Simulation summary

crystal  space group  case  functional  remark  surface energy [J/m2]
orthorhombic TiIn  No. 51  (100) surface, 9.7-Å-thick slab  DFT-LDA  doubtful: it includes the strain energy of another functional's geometry  1.41